First-principles data

The (110) surface of Ti2MoNi (space group P4/mmm) (6.6 Å film) was studied in DFT-r2SCAN, where its work function equals 4.35 eV.
A sheet of SbSe2 (space group P-3m1) (3 layers) was studied in rVV10, where its work function equals 5.61 eV.